Calculated properties

gas-phase reaction Cu(iPrCp)2 → Cu(iPrCp) + iPrCp / PBE0-D3(BJ) / d_min(Cu-C) to the leaving ligand in the reactant 2.035 Å / longest Cu-C bond length to the leaving ligand in the reactant 3.056 Å / total bond order to the leaving ligand (Wiberg-Mayer analysis) 0.77 / Bader fragment charge of the leaving ligand before dissociation -0.27 e / electronic dissociation energy to frozen fragments 257 kJ mol⁻¹
gas-phase reaction Cu(allyl) → Cu + allyl / PBE0-D3(BJ) / d_min(Cu-C) to the leaving ligand in the reactant 1.901 Å / longest Cu-C bond length to the leaving ligand in the reactant 3.721 Å / total bond order to the leaving ligand (Wiberg-Mayer analysis) 0.97 / relaxed bond force constant k_relaxed for the bond that dissociates 189 N/m / Bader fragment charge of the leaving ligand before dissociation -0.24 e / electronic dissociation energy to frozen fragments 219 kJ mol⁻¹